Simulation summary

compound & system & theory & remark & activation free energy at 25 °C (largest rise from the reactants or any earlier minimum) [kJ/mol] \\
\hline
the aqueous cleavage of the Si-N bond of Si(NHSiH3)(OSiH3)(OH)-NHSiH3 (a cluster model of silicon oxynitride) by H3PO4 & 3 further explicit waters, etchant at 1 mol/L, an alternative to the lowest path found, associative path & ωB97M-V/C-PCM//B3LYP-D4 & this method missed its lab check; ωB97M-V's Si-N barriers are far below those from measured etch rates & 53.8 \\